Computed values

Formula & Space group & System & Theory & Remark & Pair interaction energy (negative = attractive) [eV] \\
\hline
Ag4 Cu4 O5 P1 & C2 & dopants close together & DFT-PBEsol & doubtful: the reference from which the result counts may be unsound & -0.873 \\